Simulation summary

Calculations on O2 Sb1 Y2 in No. 139 with DFT-r2SCAN yield a distance between the nearest yttrium and oxygen atoms of 2.22 Å and a distance between the nearest yttrium and antimony atoms of 3.50 Å. Calculations on C13H10N4S in No. 15 with r2SCAN+rVV10 yield a distance between the nearest carbon and hydrogen atoms of 1.08 Å, a first-neighbor distance r(N–N) of 1.31 Å, a distance between the nearest carbon and nitrogen atoms of 1.37 Å, a first-neighbor distance r(C–C) of 1.39 Å and a distance between the nearest carbon and sulfur atoms of 1.69 Å. With DFT-r2SCAN, we obtain for Ni2 Sb1 Sn1 Sr1 in No. 129 a distance between the nearest nickel and antimony atoms of 2.56 Å, a distance between the nearest nickel and tin atoms of 2.60 Å and a distance between the nearest strontium and nickel atoms of 3.35 Å. Calculations on F6 Fr2 K1 Pd1 in No. 139 with DFT-r2SCAN yield a distance between the nearest palladium and fluorine atoms of 1.97 Å, a distance between the nearest potassium and fluorine atoms of 2.56 Å and a distance between the nearest francium and fluorine atoms of 3.22 Å.